crystal  space group  case  theory  κ_ph ∥ c (300 K, BTE, r2SCAN) [W/(m·K)]
Mg₃ZnS₄  Pmn2₁  temperature: 300, grain: 20  r2SCAN  14.45